Relaxed structures from a DFT study of the reaction C5H14NSi* → CH2* + C4H12NSi* at a full inhibitor layer of (dimethylamino)trimethylsilane (bound by SiMe3(NMe2) → SiC5H14N* + ½ H2; 2.0 per nm²) on bare Cu(100)

They can include metastable forms and reference structures, such as a clean host or a free molecule. Learned potentials proposed many of the starting structures, and made any amorphous part.

A slab (C10Cu64H28N2Si2), relaxed in r2SCAN+rVV10 with the first 32 atoms held:
106
Lattice="10.07 0 0 0 10.07 0 0 0 27.5" pbc="T T F"
Cu 1.259 1.259 6
Cu 3.776 1.259 6
Cu 6.294 1.259 6
Cu 8.811 1.259 6
Cu 1.259 3.776 6
Cu 3.776 3.776 6
Cu 6.294 3.776 6
Cu 8.811 3.776 6
Cu 1.259 6.294 6
Cu 3.776 6.294 6
Cu 6.294 6.294 6
Cu 8.811 6.294 6
Cu 1.259 8.811 6
Cu 3.776 8.811 6
Cu 6.294 8.811 6
Cu 8.811 8.811 6
Cu 0 0 7.78
Cu 2.518 0 7.78
Cu 5.035 0 7.78
Cu 7.552 0 7.78
Cu 0 2.518 7.78
Cu 2.518 2.518 7.78
Cu 5.035 2.518 7.78
Cu 7.552 2.518 7.78
Cu 0 5.035 7.78
Cu 2.518 5.035 7.78
Cu 5.035 5.035 7.78
Cu 7.552 5.035 7.78
Cu 0 7.552 7.78
Cu 2.518 7.552 7.78
Cu 5.035 7.552 7.78
Cu 7.552 7.552 7.78
Cu 1.275 1.26 9.536
Cu 8.796 1.26 9.534
Cu 3.779 6.301 9.546
Cu 6.276 8.831 9.549
Cu 3.816 1.259 9.618
Cu 6.239 1.261 9.6
Cu 3.803 3.744 9.589
Cu 1.238 3.814 9.569
Cu 6.288 3.758 9.618
Cu 8.804 3.795 9.551
Cu 1.211 6.298 9.611
Cu 6.319 6.271 9.571
Cu 8.841 6.298 9.592
Cu 1.244 8.781 9.584
Cu 3.792 8.834 9.565
Cu 8.833 8.783 9.578
Cu 7.579 0 11.244
Cu 7.51 7.557 11.231
Cu 0.011 0.051 11.25
Cu 2.455 2.524 11.256
Cu 7.555 2.482 11.262
Cu 10.052 2.497 11.255
Cu 2.542 5.043 11.259
Cu 5.048 5.076 11.281
Cu 2.538 7.54 11.267
Cu 5.026 7.539 11.296
Cu 2.507 10.06 11.264
Cu 0.009 5.004 11.431
Cu 7.591 5.023 11.378
Cu 5.02 2.541 11.525
Cu 0.007 7.601 11.5
Cu 5.07 10.025 11.487
C 9.034 4.914 13.173
H 7.973 5.215 13.331
H 2.682 3.072 13.379
H 7.89 1.701 13.497
H 8.365 9.198 13.451
C 5.163 9.688 13.451
H 2.955 1.334 13.646
H 9.098 3.887 13.553
H 2.311 5.781 13.613
H 7.733 7.553 13.637
N 4.706 2.524 13.689
H 4.52 4.625 13.732
N 9.847 7.71 13.669
H 5.872 8.886 13.687
H 4.179 9.323 13.773
H 0.629 9.634 13.792
H 1.787 8.308 13.945
C 3.27 2.336 13.951
H 6.157 4.022 14.018
C 8.512 8.247 13.977
C 5.104 3.837 14.223
C 0.783 8.635 14.219
Si 9.984 6.028 14.302
Si 5.603 1.128 14.404
C 7.414 1.589 14.48
C 1.72 5.631 14.525
H 1.82 4.584 14.82
H 7.964 0.814 15.021
H 3.031 2.476 15.015
H 7.55 2.523 15.03
H 8.381 8.418 15.055
H 4.925 3.908 15.306
H 2.159 6.239 15.321
H 0.709 8.711 15.315
C 9.234 5.999 16.03
H 8.15 6.124 16.017
C 5.054 0.985 16.202
H 4.02 0.647 16.295
H 9.444 5.027 16.486
H 5.681 0.24 16.701
H 9.657 6.763 16.69
H 5.159 1.92 16.76
